amorphous InGaZnO4, Zn atom (bonded to 4 O; 3.75 Å from the defect) at an O vacancy holding one H (charge -1; as H on metal; the missing O was bonded to 2 Ga and 1 Zn; nearest metals Zn at 1.6 Å, Ga at 1.8 Å, Ga at 1.9 Å, Zn at 3.2 Å and In at 3.3 Å) / LAK on r2SCAN geometries (remark: such values missed their lab check; a learned potential made the glass; it may ionize in a larger cell; metals trap two of the electrons, and in HSE06 such forms are almost never as stable as charge +1) / quadrupole coupling C_Q of ⁶⁷Zn: 34.8 MHz